Calculated properties

When NiPtRuW (space group I-4m2, #119) is calculated with PBEsol, the density of states within about 0.2 eV of the Fermi energy is 0.925 states/eV per atom, the mean Fermi velocity ⟨v_F⟩ is 3.178 10⁵ m/s, the Hill shear modulus is 140.3 GPa, the Hill Young's modulus E_H is 365.9 GPa, the C11 is 420.1 GPa and the C12 is 255.0 GPa.

We ran r2SCAN on Ru₂C (space group Pnnm, #58) (lattice parameters set to Co₂C values) and found that its density of states within about 0.2 eV of the Fermi energy is 0.787 states/eV per atom.

When Au₂Cs₃Br (space group Immm, #71) (under 3 GPa pressure) is calculated with r2SCANh, the volume per atom is 39.3 Å^3/atom.

We ran SevenNet-0 (machine-learned potential) on ZrVLi (space group P4/nmm) (at 2.5 GPa) (remark: doubtful: it relaxed to a cell whose proportions differ from the given one's by over 8%) and found that its volume per atom is 17.6 Å^3/atom.